Computed values

r2SCAN+D3(BJ)-ATM gives trigonal Sc6Sn2O(0001) surface (P-3m1, trigonal) (15.3 Å thick) a work function of 3.8 eV.
r2SCAN+rVV10 predicts that the (110) surface of Pd2GeSi (P4mm) (19.3 Å film) has a work function of 4.7 eV.